crystal; space group; system; theory; remark; result
Sc2PdAg; #123; neutral Ag vacancy, 32-atom cell; OFR2; -; electronic DOS in a window of about ±0.4 eV centered on the Fermi energy 0.819 states/eV per atom
NaBiZr2O6; #146; Sb on the Bi site, 1 in 4; DFT-PBEsol; -; ΔE_sub 0.1 eV
HfNbN2; #57; -; DFT-r2SCAN; -; "cell parameter a 6.114 Å; unit cell dimension b 5.288 Å; unit cell dimension c 5.508 Å"
GeSi5; P-6m2; Ga substituting for Si (site 2 of 5), 1 in 40; mBEEF; doubtful: it includes the strain energy of another functional's geometry; ΔE_sub 0.5 eV
BaAu3Si(100) surface; #107; 9.3 Å film; DFT-r2SCAN; -; electronic DOS in a window of about ±0.2 eV centered on the Fermi energy 0.497 states/eV per atom
Ga2SbS4; #87; -; DFT-r2SCAN; -; "cell parameter a 7.391 Å; unit cell dimension c 6.087 Å; ρ 3.889 g/cc; mean nearest-neighbour distance 2.363 Å; shortest nearest-neighbor distance 2.296 Å"
In3Ga2P5(010) surface; #44; 10.1 Å film; HSEsol; -; theoretical minimum direct energy gap 1.817 eV
NaMoF6; Fm-3m; (001) surface, 4.2 Å film; HSE03; doubtful: this k-mesh is coarse for a metal; ionisation energy 7.1 eV
PdAl5; #140; neutral Al vacancy (10-fold site), 48-atom cell, Al-rich; DFT-r2SCAN; -; E_f 0.8 eV
W4Se5Te3; P3m1; P substituting for Se (site 3 of 5), 6.67% P; rev-vdW-DF2; -; theoretical energy separation between the highest filled and lowest empty states 0.000 eV
SrPd2Sb2(100) surface; #129; 11.6 Å film; DFT-r2SCAN; -; E_vac − E_F 4.0 eV
half-Heusler TaCoSn; -; Mo on the Ta site, 1 in 8; DFT-r2SCAN; doubtful: the moment doesn't fit the electron count, so bands are partly filled on this k-mesh; "theoretical largest E_g near the Fermi energy 1.036 eV; theoretical energy separation between the highest filled and lowest empty states 0.000 eV"